Simulation summary

PBEsol+DMFT run on ScRu₂GeSi in I4mm, #107 finished: largest long-lived d-shell local moment in the paramagnetic state = 0.069 Bohr magnetons, maximum instantaneous local moment of a d shell = 1.425 Bohr magnetons, mass enhancement m*/m = 1.083
PBEsol+DMFT run on Sc₃Zr₃MnSb₂ in P6̄2m, #189, at 2 GPa finished: largest long-lived d-shell local moment in the paramagnetic state = 0.566 Bohr magnetons, maximum instantaneous local moment of a d shell = 2.048 Bohr magnetons, mass enhancement m*/m = 1.113
PBEsol+DMFT run on MnFe3PdNi5 in Pmm2 finished: largest long-lived d-shell local moment in the paramagnetic state = 3.095 Bohr magnetons, maximum instantaneous local moment of a d shell = 3.368 Bohr magnetons
PBEsol+DMFT run on Cr5Ir in P4/mmm, -3% biaxial strain in the (001) plane finished: largest long-lived d-shell local moment in the paramagnetic state = 0.393 Bohr magnetons, maximum instantaneous local moment of a d shell = 2.006 Bohr magnetons, mass enhancement m*/m = 1.276
PBEsol+DMFT run on Cr₂OSBr₂ in Pmmn, #59 finished: largest long-lived d-shell local moment in the paramagnetic state = 3.088 Bohr magnetons, maximum instantaneous local moment of a d shell = 3.265 Bohr magnetons
PBEsol+DMFT run on Sr₂FeZnO₆ in Fm3̄m, #225 finished: largest long-lived d-shell local moment in the paramagnetic state = 2.888 Bohr magnetons, maximum instantaneous local moment of a d shell = 3.156 Bohr magnetons
PBEsol+DMFT run on Ni₃AuO in Pm3̄m, #221 finished: largest long-lived d-shell local moment in the paramagnetic state = 0.323 Bohr magnetons, maximum instantaneous local moment of a d shell = 1.040 Bohr magnetons, mass enhancement m*/m = 2.160
PBEsol+DMFT run on MnCo2Sn in I4/mmm (remark: not the ground state) finished: largest long-lived d-shell local moment in the paramagnetic state = 3.335 Bohr magnetons, maximum instantaneous local moment of a d shell = 3.526 Bohr magnetons